RuZn (P4/nmm) / r2SCAN / D(EF): 0.37 per eV per atom